DFT results

| formula | symmetry | case | theory | remark | result | experimental value |
|---|---|---|---|---|---|---|
| HfWN2 | P-6m2 | (11-20)-oriented surface, d_slab = 5.8 Å | PBEsol | doubtful: it includes the strain energy of another functional's geometry | surface energy 2.8 J/m² | - |
| TiGeCSi | P3m1 | - | PBEsol | - | lattice constant a 3.626 Å; lattice constant c 5.521 Å | - |
| 2H-silicon carbide | P63mc | (10-10)-oriented surface, slab thickness 8.0 Å, H-passivated | PBEsol | - | surface energy relative to the bulk and H2 molecules 0.009 J/m² | - |
| InGa3As2Sb2 | P3m1 | (11-20)-oriented surface, d_slab = 6.4 Å | PBEsol | - | electron affinity 4.5 eV | - |
| Na2TaNbO6 | R3 | - | PW91 | doubtful: it includes the strain energy of another functional's geometry | formation energy -2.6 eV per atom | - |
| Sc4In3N7 | C2/m | O substituting for N (site 3 of 4), 1 in 14 | PBE | - | calculated widest gap near the Fermi level 1.454 eV; calculated gap between filled and empty levels 0.000 eV | - |
| Pb2SeTe | P-1 | arsenic-for-selenium substitution, substitution level 1/8 | PET-OMat-S (machine-learned potential) | - | substitution energy 1.3 eV | - |
| BiSbSe2Te | R3m | 2D form, 2-layer slab | r2SCAN+D4 | doubtful | electron affinity 4.6 eV | - |
| GaB2Al3N6 | P31m | neutral gallium on the boron site, 36-atom supercell | PBEsol | - | mean outward shift of the defect site's first shell of neighbours 0.258 Å; largest shift of a host atom 0.264 Å | - |
| AlBN2 | Cm | - | optB88-vdW | - | calculated smallest direct gap 2.965 eV | - |
| orthorhombic NiGe | Pnma | (001) surface, 8.6 Å film | MACE-MPA-0 (machine-learned potential) | - | surface energy 1.2 J/m² | - |
| zinc-blende gallium(III) arsenide | F-43m | - | r2SCAN+D4 | - | longitudinal speed of sound in a polycrystal 5.134 km/s; transverse speed of sound in a polycrystal 3.010 km/s; elastic Debye temperature 351.8 K | longitudinal speed of sound 5150 m/s, transverse speed of sound 3.35 km/s (300 K), Debye temperature 360 K (300 K) |
| rutile TiO2 | P42/mnm | - | LDA | doubtful: it includes the strain energy of another functional's geometry | formation energy -3.4 eV per atom | formation enthalpy -945 kJ/mol, or -3.26 eV/atom (rutile, 298.15 K) |
| SrCaTi2O6 | I-42m | Bi substituting for Ca, 1 in 4 | r2SCAN+D3(BJ) | doubtful | net spin moment of the cell 0.474 μB; largest spin moment on one atom 0.046 μB | - |
| LaPd2Sb2 | P4/nmm | (100) surface, 6.9 Å film | PBEsol | - | surface energy 0.9 J/m² | - |
| PtCu4 | R-3m | - | MACE-MPA-0 (machine-learned potential) | - | shear modulus (Hill average) 59.93 GPa; Young's modulus (Hill average) 159.5 GPa; elastic constant C11 270.9 GPa; elastic constant C12 121.0 GPa; elastic constant C13 95.78 GPa; elastic constant C33 249.3 GPa | - |